First-principles data

## Ru(PF3)5(ads) → Ru(PF3)4(ads) + PF3(ads) on O-covered Ru(0001), initial O coverage 5.0 atoms nm⁻², surface cell area 1.59 nm²
harmonic transition-state theory on optB88-vdW//rev-vdW-DF2 results
remark: the same calculation in rev-vdW-DF2 missed its lab check on clean surfaces' barriers; the barrier may be too high, as the path starts above the reactants' lowest state; may be too fast, as any rise to the separated fragments isn't counted; further bonds break past the saddle
log10 of the forward rate constant in s⁻¹ (200 °C): -3.8
log10 of the forward rate constant in s⁻¹ (300 °C): -0.9
log10 of the forward rate constant in s⁻¹ (400 °C): 1.1
log10 of the reaction probability per collision from the gas (300 °C, if the layer doesn't block it): -11.1

## N2H4* dissociation to 2 NH2* on the Mo(321) surface covered with 3.6 N(CH3)2 per nm², surface cell area 1.11 nm²
harmonic transition-state theory on r2SCAN+rVV10//rev-vdW-DF2 results
remark: the same calculation in rev-vdW-DF2 missed its lab check on clean surfaces' barriers
log10 of the forward rate constant in s⁻¹ (200 °C): 8.9
log10 of the forward rate constant in s⁻¹ (300 °C): 9.7
log10 of the forward rate constant in s⁻¹ (400 °C): 10.3
log10 of the backward rate constant in s⁻¹ (300 °C, per site at unit coverages): -21.6

## surface step MeCp* + O* → cyclo[C(CH2)CHCHCHCH]* + OH* on Rh(100)
harmonic transition-state theory on r2SCAN+rVV10//rev-vdW-DF2 results
remark: the same calculation in rev-vdW-DF2 missed its lab check on barriers
log10 of the forward rate constant in s⁻¹ (200 °C, per site at unit coverages): 4.7
log10 of the forward rate constant in s⁻¹ (300 °C, per site at unit coverages): 5.9
log10 of the forward rate constant in s⁻¹ (400 °C, per site at unit coverages): 6.8
log10 of the backward rate constant in s⁻¹ (300 °C, per site at unit coverages): 3.4

## the reaction acac* + O* → CH3C(O)CHC(CH2)O* + OH* on Ir(100), acac: acetylacetonate
harmonic transition-state theory on RPBE//rev-vdW-DF2 results
log10 of the forward rate constant in s⁻¹ (200 °C, per site at unit coverages): 3.8
log10 of the forward rate constant in s⁻¹ (300 °C, per site at unit coverages): 5.3
log10 of the forward rate constant in s⁻¹ (400 °C, per site at unit coverages): 6.3
log10 of the backward rate constant in s⁻¹ (300 °C, per site at unit coverages): 4.4